{"formula": "Ru5PdGa6", "sg": "C2/m", "case": "Zn substituting for Ga (next to 6 Ga, 1 Pd and 7 Ru), 1 in 12", "xc": "HSE06", "ΔE_sub [eV]": 0.99}
{"formula": "HfPdCu", "sg": "I4mm", "xc": "PET-MAD-S 1.6 (machine-learned potential)", "formation energy per atom [eV atom⁻¹]": -0.50}
{"formula": "cesium octahydrotriborate", "sg": "Cmcm", "case": "neutral native H interstitial (Hᵢ), 72-atom cell, from the pure elements", "xc": "LDA", "remark": "doubtful: it includes the strain energy of another functional's geometry", "defect formation energy [eV]": 2.15}
{"formula": "Fe2CuAl3", "sg": "P4/mmm", "xc": "PBEsol", "D(E) averaged from about 0.4 eV below to about 0.4 eV above E_F [states/eV per atom]": 0.869, "electron spin polarization in an energy window around E_F [%]": -10.15, "maximum site-projected spin moment [Bohr magnetons]": 0.124}
{"formula": "Zn₂NbTi", "sg": "P4/mmm", "case": "neutral Ti-site vacancy (V_Ti), 32-atom cell", "xc": "r2SCAN", "D(E) averaged from about 0.4 eV below to about 0.4 eV above E_F [states/eV per atom]": 0.715}
{"formula": "ScY₃Mg₂", "case": "film with its surfaces parallel to the (101) planes, about 14 Å thick ({301} on the underlying tetragonal axes), with Ca for the outermost Mg", "xc": "PBEsol", "work function Φ [eV]": 3.04}
{"formula": "tantalum disilicide", "sg": "P3₁12", "xc": "r2SCAN", "D(E) averaged from about 0.4 eV below to about 0.4 eV above E_F [states/eV per atom]": 0.283}
{"formula": "Al₂GaPSb₂", "sg": "Imm2", "xc": "PET-OMat-S+D3(BJ) (machine-learned potential)", "compression modulus [GPa]": 61}